When a Ga atom (with a share of the trapped electrons; neighbours O at 1.93, 2.02 and 2.05 Å; nearest metal Zn at 2.47 Å; 1.67 Å from the defect) at an O vacancy holding one H (charge -1; as H on metal; the missing O was bonded to 2 Ga and 1 Zn; nearest metals Zn at 1.5 Å, Ga at 1.7 Å, Ga at 2.1 Å, In at 3.3 Å and In at 3.8 Å) in reduced-density amorphous InGaZnO4 (ρ = 5.24 g cm⁻³) is calculated with r2SCAN meta-GGA (remark: a learned potential made the glass; metals trap two of the electrons, and in HSE06 such forms are almost never as stable as charge +1), the additional s electron count in the atom's sphere compared with its defect-free value is 0.24.